Computed values

formula & system & functional & remark & result \\
\hline
hydroxyl-covered monoclinic HfO$_2$($\bar{1}$11) with OH densities of 2.3 nm⁻² (terminal) and 2.3 nm⁻² (bridging) & Hf atom (in Br2HHfO; bonded to O and 2 Br, and to 3 O of the surface) of the adsorbed product of the step O-HfBr3* + H2O → O-HfBr2(OH)* + HBr (earlier: HfBr4 binds at O-H and loses Br as HBr), coverage 0.76 × 10¹⁴ cm⁻² & PBEsol ΔSCF on r2SCAN+rVV10 geometries & not checked against measurements; the product may have lower forms; less sure for a transition metal in a compound & Hf 4f7/2 binding energy shift relative to Hf bonded to 4 Br in gas-phase HfBr$_4$ -2.10 eV \\
Si(100)-(2×1), with one OH and one H on each dimer, and every OH on the same side of the row & Hf atom (bonded to 4 F, and to 2 O of the surface) of intact adsorbed HfF4, coverage 0.85 per nm² & PBEsol ΔSCF on r2SCAN+rVV10 geometries & not checked against measurements; less sure, as electrons probably drifted into a level that the hole pulls down; less sure for a transition metal in a compound & Hf 4f7/2 binding energy shift relative to Hf bonded to 4 F in gas-phase HfF$_4$ -3.41 eV \\
α-cristobalite SiO2(101) with 4.9 single silanols per nm² & Hf atom (in C7H12HfNO; bonded to O, N and 5 C, and to O of the surface) of the adsorbed product of the step O-Hf(C5H5)(NMe2)2* + H2O → O-Hf(C5H5)(NMe2)(OH)* + HNMe2 (earlier: HfCp(NMe2)3 binds at O-H and loses NMe2 as HNMe2), coverage 0.61 per nm² & r2SCAN ΔSCF on r2SCAN+rVV10 geometries & not checked against measurements; the product may have lower forms; less sure for a transition metal in a compound & Hf 4f7/2 XPS chemical shift relative to hafnium bonded to 3 N and 5 C in gaseous cyclopentadienyl tris(dimethylamino)hafnium 1.32 eV; initial-state part of the Hf 4f7/2 shift (relative to Hf bonded to 3 N and 5 C in gaseous HfCp(NMe2)3) 1.56 eV; final-state (screening) part of the Hf 4f7/2 shift (relative to Hf bonded to 3 N and 5 C in gaseous HfCp(NMe2)3) -0.24 eV \\
AlN(10$\bar{1}$0) surface with every topmost Al capped by one NH$_2$ and every topmost N by one H & Hf atom (in C9H24HfN3; bonded to 3 N, and to 2 N of the surface) of the adsorbed product of the step N-H* + Hf(NEtMe)4 → N-Hf(NEtMe)3* + HNEtMe, coverage 1.08 × 10¹⁴ cm⁻² & r2SCAN ΔSCF on r2SCAN+rVV10 geometries & not checked against measurements; the product may have lower forms; less sure for a transition metal in a compound & Hf 4f7/2 binding energy shift relative to Hf bonded to 4 N in gas-phase Hf(NEtMe)4 -1.06 eV; initial-state part of the Hf 4f7/2 shift (relative to Hf bonded to 4 N in gaseous Hf(NEtMe)4) -0.24 eV; final-state (screening) part of the Hf 4f7/2 shift (relative to Hf bonded to 4 N in gaseous Hf(NEtMe)4) -0.82 eV \\
clean Ru(0001) surface & Hf atom (bonded to 4 Br, and to 4 Ru of the surface) of intact adsorbed HfBr4, coverage 0.99 × 10¹⁴ cm⁻² & r2SCAN ΔSCF on r2SCAN+rVV10 geometries & not checked against measurements; less sure for a transition metal in a compound & Hf 4f7/2 CLS relative to Hf coordinated to 4 Br in an isolated HfBr$_4$ molecule, with the pre-adsorption surface work function added -3.53 eV; initial-state Hf 4f7/2 binding energy shift (vs. Hf bound to 4 Br in gaseous HfBr$_4$, work function of the adsorbate-free surface added) -0.66 eV; core-hole screening part of ΔE$_B$(Hf 4f7/2) relative to Hf coordinated by 4 Br in HfBr$_4$(g), with the adsorbate-free work function Φ added -2.87 eV \\
β-Si$_3$N$_4$(10$\bar{1}$0) slab terminated by 4.5 NH$_2$ and 4.5 NH per square nanometer of surface & Hf atom (in C6H18HfN3; bonded to 3 N, and to 2 N of the surface) of the adsorbed product of the step N-H* + Hf(NMe2)4 → N-Hf(NMe2)3* + HNMe2, coverage 0.76 × 10¹⁴ cm⁻² & r2SCAN ΔSCF on r2SCAN+rVV10 geometries & not checked against measurements; the product may have lower forms; less sure for a transition metal in a compound & Hf 4f7/2 chemical shift ΔE$_B$ relative to Hf with 4 N nearest neighbours in Hf(NMe2)4 vapour -0.93 eV; initial-state part of the Hf 4f7/2 shift (relative to Hf bonded to 4 N in gaseous Hf(NMe2)4) -0.12 eV; final-state (screening) part of the Hf 4f7/2 shift (relative to Hf bonded to 4 N in gaseous Hf(NMe2)4) -0.81 eV \\